Ir2Te3 [R-3c]; HSE06; theoretical energy band gap: 0.13 eV